Calculations on vacant O site in amorphous InGaZnO4 (168-atom cell, configuration 2, Fermi energy at the conduction band edge, ½O2 reference) with HSE06 (remark: a learned potential made the glass; not checked against measurements) yield a sum of the lowest formation energy and the long-range migration barrier, charge +2 of 3.42 eV.